DFT results

compound, space group, theory, energy of formation [eV/atom]
SrThSb, "I4/mmm, tetragonal", r2SCAN+rVV10, -0.9
Zr3SnB5, "P-3m1, trigonal", DFT-r2SCAN, -0.9
LiCu2Te2, Pmma, DFT-r2SCAN, -0.4
Mg2AsBr, "I-42d, tetragonal", DFT-r2SCAN, -1.0
B9C3N8, R-3m, DFT-r2SCAN, -1.1
Na2ScHf2As3S2, "I4/mmm, tetragonal", r2SCAN+rVV10, -1.4
Zr3MoN4, "Pm-3m, cubic", DFT-r2SCAN, -1.5
YMg4Te6, "P-3m1, trigonal", DFT-r2SCAN, -1.1
L12 NiPt3, Pm-3m, DFT-r2SCAN, -0.1
ScZr3C3N, "P4/mmm, tetragonal", DFT-r2SCAN, -1.3
YNi3Rh3As4, "P-6m2, hexagonal", DFT-r2SCAN, -0.6
CaCoRuSi2, "P4/nmm, tetragonal", DFT-r2SCAN, -0.6
GaCr2RhO6, "C2/c, monoclinic", DFT-HSE06, -1.9
NaCu3Ti2Ta2O12, Pn-3, DFT-r2SCAN, -2.4
CuPS, "Pbcn, orthorhombic", DFT-r2SCAN, -0.3
Ba2ThPd3, "Immm, orthorhombic", DFT-r2SCAN, -0.6